Calculated properties

Q: What does PET-OMat-S (machine-learned potential) give for Ta replacing Ir in Cu3Au-type NbIr3 (1 out of 24)?
A: The substitution energy is 0.5 eV.

Task: estimate the r2SCAN+rVV10 result for Se substituting for S (next to 1 Cr and 2 Sb) in Sb2CrS6 (space group P-1) (1 in 24) (remark: doubtful: it includes the strain energy of another functional's geometry).
Answer: substitution energy 0.2 eV

Task: estimate the HSE06 result for Sr replacing K in KHgC2N2I (space group Cmcm, orthorhombic) (1 out of 6) (remark: doubtful).
Answer: substitution energy -0.1 eV

Task: estimate the PBEsol result for Pb replacing In in La2Pt2In (space group P4/mbm, tetragonal) (1 out of 6).
Answer: substitution energy 0.0 eV

Q: What does r2SCAN give for Mo substituting for Ti in D022 TiAl3 (space group I4/mmm) (1 in 9)?
A: The substitution energy is 0.1 eV.

Task: estimate the PBEsol result for Al replacing In (site 2 of 3) in Ag2In5 (space group I4/mmm, tetragonal) (1 out of 25).
Answer: substitution energy 0.2 eV

Q: What does r2SCAN give for Os substituting for Fe in FeAl (space group Pm-3m) (1 in 16) (remark: doubtful: it includes the strain energy of another functional's geometry)?
A: The substitution energy is -1.8 eV.

Q: What does PBEsol give for N replacing O (next to 2 Sc and 1 W) in Sc2WBiO8 (space group Cmmm, orthorhombic) (1 out of 16)?
A: The substitution energy is 5.0 eV.

Q: What does HSE06 give for Bi replacing Sb in Ga4P3Sb (space group Amm2, orthorhombic) (1 out of 4) (remark: doubtful: it includes the strain energy of another functional's geometry)?
A: The substitution energy is 0.7 eV.

Task: estimate the SevenNet-0+D3(BJ) (machine-learned potential) result for S replacing O (next to 2 Al and 2 Ga) in CuGa3Al2O8 (space group Imm2, orthorhombic) (1 out of 16).
Answer: substitution energy 3.8 eV

Q: What does HSE06 give for Sb replacing Si in ZnSiO3 (space group Ibam, orthorhombic) (1 out of 12) (remark: doubtful: it includes the strain energy of another functional's geometry)?
A: The substitution energy is 6.1 eV.

Q: What does mBEEF give for Si replacing Al (site 2 of 2) in Ga2Al3P5 (space group C2, monoclinic) (1 out of 9) (remark: doubtful: it includes the strain energy of another functional's geometry)?
A: The substitution energy is 2.4 eV.

Q: What does PBEsol give for Sb substituting for Ir in IrN2 (space group P21/c) (1 in 16)?
A: The substitution energy is 1.9 eV.

Task: estimate the PBEsol result for Zn substituting for Pd (site 1 of 3) in Pd4Ni2Ge2Si (space group Amm2) (1 in 16).
Answer: substitution energy 0.9 eV

Task: estimate the BEEF-vdW result for Cl substituting for Se in Hf2TaS4Se2 (space group P-1) (1 in 8) (remark: doubtful: it includes the strain energy of another functional's geometry).
Answer: substitution energy -1.0 eV

Task: estimate the PBEsol result for Mg replacing W in Ba3W2O9 (space group R-3c, rhombohedral) (1 out of 4).
Answer: substitution energy 9.3 eV

Q: What does PET-OMat-S (machine-learned potential) give for Au substituting for Ir (next to 10 Ir and 2 Ti) in TiIr7 (space group Fm-3m) (1 in 28)?
A: The substitution energy is 1.1 eV.

Q: What does PBEsol give for Mg replacing Si (site 3 of 5) in SiGe (space group Pmm2, orthorhombic) (1 out of 16)?
A: The substitution energy is 1.6 eV.

Q: What does rVV10 give for Be substituting for Li in LiO8 (space group P-1) (1 in 4) (remark: doubtful: a missing or small moment may come from starting with too little spin, or none)?
A: The substitution energy is 0.3 eV.

Task: estimate the PBEsol result for Zr replacing In (11-fold site) in Ni2In3 (space group P-3m1, trigonal) (1 out of 27) (remark: doubtful).
Answer: substitution energy -0.3 eV

Task: estimate the PBEsol result for Ge substituting for Ga in Cu2InGaSe4 (space group I-42m) (1 in 4).
Answer: substitution energy 1.3 eV

Q: What does HSE06 give for Ag replacing Hg (site 1 of 2) in Hg2GeSiAs4 (space group I-4, tetragonal) (1 out of 8) (remark: doubtful: it includes the strain energy of another functional's geometry)?
A: The substitution energy is 0.6 eV.

Q: What does PBEsol give for Zr substituting for W in VW2CN2 (space group P-6m2) (1 in 8)?
A: The substitution energy is -1.3 eV.

Task: estimate the HSE06 result for Zn replacing Au in LaAuCuGa2 (space group Cmme, orthorhombic) (1 out of 6) (remark: doubtful: it includes the strain energy of another functional's geometry).
Answer: substitution energy 0.2 eV

Task: estimate the PBEsol result for Ga replacing Nb in ferroelectric LiNbO3 (space group R3c, rhombohedral) (1 out of 8).
Answer: substitution energy 7.9 eV

Task: estimate the PBEsol result for In replacing Mg in Mg2Ga (space group P63/mmc, hexagonal) (1 out of 36) (remark: doubtful).
Answer: substitution energy -0.2 eV

Q: What does r2SCAN+D3(BJ) give for Bi replacing Zr in ZrTiSe4 (space group P2/m, monoclinic) (1 out of 4)?
A: The substitution energy is 4.4 eV.

Q: What does HSE06 give for Tl replacing Al in 2H-CuAlO2 (space group P63/mmc, hexagonal) (1 out of 18)?
A: The substitution energy is 8.4 eV.

Task: estimate the PBEsol result for Ru substituting for Sn in SnS2 (space group I41/amd) (1 in 8) (remark: doubtful).
Answer: substitution energy 0.7 eV

Q: What does LAK give for I replacing Se (next to 6 Pb) in MgPb2Se3 (space group P-3m1, trigonal) (1 out of 12) (remark: doubtful: it includes the strain energy of another functional's geometry)?
A: The substitution energy is 1.2 eV.

Q: What does HSE06+D3(BJ) give for As replacing Te (site 1 of 2) in Sn2S3Te (space group P1, triclinic) (1 out of 4) (remark: doubtful)?
A: The substitution energy is 0.8 eV.

Task: estimate the r2SCAN+D3(BJ) result for Ge replacing Bi in Bi6MoO12 (space group R-3, rhombohedral) (1 out of 18) (remark: doubtful: it includes the strain energy of another functional's geometry).
Answer: substitution energy 0.0 eV